Computed values

Compound	Symmetry	Method	Result
monoclinic K2Mg3H8	C2/m	r2SCAN	b-axis hole mass mh,b 0.97 m_0; hole effective mass at 8° from the a axis 2.6 m_0; hole effective mass at 8° from the normal to the ab plane 10 m_0
BaMnCuAs2	I-4m2	r2SCAN	Mn quadrupolar coupling constant CQ (absolute value) 16.3 MHz; Mn NQR frequency ν_NQR (highest line) 4.88 MHz; EFG Vzz (Cu) 1.29 ×10²¹ V/m²; EFG asymmetry (Cu) 0.00; Cu quadrupolar coupling constant CQ (absolute value) 6.86 MHz; Cu NQR frequency ν_NQR (highest line) 3.43 MHz
YFeGe2	Pnma	r2SCAN	Fermi-level density of states 0.33 per eV per atom
trigonal rubidium gadolinium bis(molybdate)	P-3m1	HSE06	calculated bandgap 5.51 eV